| crystal | space group | functional | volume per atom [Å^3/atom] |
|---|---|---|---|
| Na3Cu3P2Se2S6 | #1 | DFT (r2SCAN) | 20.9 |
| IrRhZnAl | #215 | DFT (PBEsol) | 13.2 |